First-principles data

Q: What does r2SCAN+U give for MoAlO4 (Cmmm, #65)?
A: The average volume per atom is 10.0 Å^3/atom.